Q: What does r²SCAN+rVV10 give for NaSn2N2 (No. 166)?
A: The 1064 nm reflectivity contrast between light polarizations is 44 points.

Task: estimate the r²SCAN+rVV10 result for AgCuCdAlSe4 (No. 82).
Answer: 1064 nm reflectivity contrast between light polarizations 33 points

Task: estimate the r2SCAN result for AgCuHgGaS4 (No. 82) (wavelength: 1064, thickness: 10).
Answer: 1064 nm reflectivity contrast between light polarizations 7 points

Q: What does r²SCAN+rVV10 give for Na3C4S (P3m1)?
A: The 1064 nm reflectivity contrast between light polarizations is 70 points.

Task: estimate the r²SCAN+rVV10 result for SrZr2N3 (No. 164).
Answer: 1064 nm reflectivity contrast between light polarizations 0 points

Task: estimate the r²SCAN+rVV10 result for NaCl-type TmS.
Answer: 1064 nm reflectivity contrast between light polarizations 0 points